compound & symmetry & theory & result \\
\hline
ordered In$_{0.4}$Ga$_{0.4}$Al$_{0.2}$As$_{0.4}$Sb$_{0.6}$ & Cm & GAM & formation energy -0.03 eV/atom \\
ZrSn2S5Se & P3m1 & LDA & bulk modulus 42 GPa \\